Simulation summary

flake-C10 adsorbed on Ir(211), flake-C10: two fused rings of six bare carbon atoms by rev-vdW-DF2 → total net Bader charge summed over the adsorbate atoms -1.25 e, work function change upon adsorption at one adsorbate per 1.82 nm² -0.06 eV, top harmonic vibrational frequency of the adsorbed species 1450 1/cm